DFT results

## free-standing (-111) slab of monoclinic (P21/c) HfO$_{2}$ with 8 cation layers, clean surface
r²SCAN+rVV10 results
remark: not checked against measurements
surface stress along the 6.69 Å cell edge (tensile positive): 3.92 N/m
surface stress τ transverse to the 6.69 Å unit-cell edge (τ > 0 tensile): 2.40 N/m
magnitude of the surface shear stress along the 6.69 Å cell edge: 0.10 N/m